Simulation summary

At the r²SCAN+rVV10 level, ScTa3N6 (space group Ia-3) shows a density of 9.57 g/cm³, an energy above competing phases of -10 meV/atom and a cohesive energy of 7.32 eV/atom.
According to r2SCAN, C$_2$Mg (space group P6/mmm) has a density of 1.72 g/cm³, a cohesive energy of 5.09 eV/atom and a states at Fermi level of 0.246 per eV per atom. Measurements on C2Mg (tetragonal, P42/mnm) find a density of 2.07 g/cm³.
At the r2SCAN level, V3In2Sn5 (space group Pmc21) (no spin) shows a density of 7.63 g/cm³, a cohesive energy of 3.49 eV/atom and a states at Fermi level of 0.599 per eV per atom.
According to r²SCAN+U, Ca$_3$Co$_2$O$_5$ (space group C2/m) has a density of 4.40 g/cm³ and an energy above competing phases of 53 meV/atom.
According to r2SCAN, AgHg$_2$Pu$_5$ (space group Pn$\bar{3}$m) has a density of 14.43 g/cm³, an energy above competing phases of 112 meV/atom, a cohesive energy of 2.61 eV/atom and a states at Fermi level of 1.53 per eV per atom.
According to r²SCAN+U, Be$_2$Cu$_3$O$_5$ (space group C2) has a density of 5.25 g/cm³ and an energy above competing phases of 224 meV/atom.
At the r2SCAN level, V2CrC2 (space group I4/mmm) shows a density of 5.74 g/cm³, a cohesive energy of 6.05 eV/atom and a states at Fermi level of 0.431 per eV per atom.
At the PBEsol level, AuCu$_4$Ni$_2$Pd$_5$ (space group P4/mmm) shows a density of 11.64 g/cm³, an energy above competing phases of 31 meV/atom and a states at Fermi level of 0.84 per eV per atom.
According to r²SCAN+rVV10, BiCu$_2$Pd (space group Pmmn) has a density of 11.25 g/cm³, an energy above competing phases of 154 meV/atom, a cohesive energy of 3.81 eV/atom and a states at Fermi level of 0.30 per eV per atom.
According to r2SCAN, AcCrGe$_3$ (space group P6$_3$/mmc) has a density of 7.81 g/cm³, an energy above competing phases of -4 meV/atom, a cohesive energy of 4.16 eV/atom and a states at Fermi level of 0.33 per eV per atom.
According to r²SCAN+rVV10, NiS$_5$Zn$_3$ (space group Pmn2$_1$) has a density of 4.25 g/cm³, an energy above competing phases of 37 meV/atom, a cohesive energy of 3.58 eV/atom and a states at Fermi level of 0.06 per eV per atom.
According to r²SCAN+rVV10, O$_5$Pb$_3$Zr (space group P2$_1$/c) has a density of 8.54 g/cm³, an energy above competing phases of 30 meV/atom and a cohesive energy of 5.37 eV/atom.
According to r²SCAN+rVV10, CrMo$_4$TaTe$_6$ (space group Pm) has a density of 7.06 g/cm³, an energy above competing phases of 130 meV/atom, a cohesive energy of 4.45 eV/atom and a states at Fermi level of 0.41 per eV per atom.
At the r2SCAN level, GeO$_3$Ru (space group Pmn2$_1$) shows a density of 7.22 g/cm³, an energy above competing phases of 93 meV/atom, a cohesive energy of 5.10 eV/atom and a states at Fermi level of 0.23 per eV per atom.
According to r2SCAN, Mn$_2$O$_8$Si$_3$ (space group P222$_1$) has a density of 3.02 g/cm³, an energy above competing phases of 43 meV/atom and a cohesive energy of 5.98 eV/atom.
At the r²SCAN+rVV10 level, AgNbO$_5$Ti (space group P$\bar{1}$) shows a density of 5.49 g/cm³, an energy above competing phases of 7 meV/atom and a cohesive energy of 6.22 eV/atom.